1. TiRhCuSn(110) in F-43m, d_slab = 4.4 Å: optB88-vdW theoretical bandgap 0.00 eV
2. Fe3CoNi(110) in P4mm, d_slab = 6.9 Å: HSE06 hybrid DFT theoretical bandgap 0.00 eV
3. Ni2Sn3 in P63/mmc, (0001) surface, 18.5 Å film: r2SCAN meta-GGA theoretical bandgap 0.00 eV
4. Cs2PdTe2(100) in Immm, d_slab = 6.1 Å: HSE06 hybrid DFT theoretical bandgap 0.00 eV
5. LiYS2 in R-3m: HSE06 hybrid DFT theoretical bandgap 2.88 eV
6. Hf4VN4(110) in I4/m, d_slab = 19.5 Å: HSE06 hybrid DFT theoretical bandgap 0.00 eV
7. Rh2Pt4In3Sn5 in Pm: HSE06 hybrid DFT theoretical bandgap 0.00 eV
8. CdSn2S3 in Imm2: r²SCAN+rVV10 theoretical bandgap 0.48 eV
9. InAlGa2P2Sb2 in P1: PBEsol+D3(BJ) theoretical bandgap 0.84 eV
10. Sc6Zn2Cd3Si in Amm2: HSE06 hybrid DFT theoretical bandgap 0.00 eV
11. InAlAsSb(110) in Pmn21, d_slab = 3.7 Å: N12-SX theoretical bandgap 2.30 eV
12. Pt3Cu4Al in R3m: vdW-DF3-opt1 theoretical bandgap 0.00 eV